Computed values

fcc elemental ruthenium, (111) surface, 8.7 Å thick by PBEsol → WF 5.08 eV [expt.: Ru (hcp, P63/mmc): work function 4.71 eV (298 K)]
TaMoAs2I2 (Cm), free-standing 2D crystal, 1L by PBE+D3(BJ) → cleavage energy Ecl 0.90 J/m^2